Computed values

Cr1 Se4 Ta4 (Pbam) by r2SCAN+rVV10 → smallest chromium–chromium separation d_min 2.34 Å, minimum Cr–Ta interatomic distance 2.62 Å, minimum Ta–Se interatomic distance 2.64 Å
Bi2 Cu1 Fr5 (R-3m) by r2SCAN+rVV10 → minimum Cu–Bi interatomic distance 2.56 Å, minimum Fr–Cu interatomic distance 3.89 Å, minimum Fr–Bi interatomic distance 3.93 Å, smallest francium–francium separation d_min 4.10 Å
Ga1 Ge3 Ir4 Sr2 (P-4m2) by r2SCAN → minimum Ir–Ge interatomic distance 2.49 Å, minimum Ir–Ga interatomic distance 2.52 Å, minimum Sr–Ir interatomic distance 3.26 Å
Ba12 Ca6 Sr1 (R-3) by r2SCAN → minimum Ba–Ca interatomic distance 4.17 Å, minimum Ba–Sr interatomic distance 4.39 Å